We ran r²SCAN on Ta substituting for Ti (site 2 of 2) in TiSi3C4 (P3m1) (12.5% Ta) and found that its lattice constant a is 3.129 Å, its lattice constant c is 20.82 Å, its mean distance from the doped site to its 4 nearest neighbours is 2.019 Å and its change in volume per atom is 0.408 %.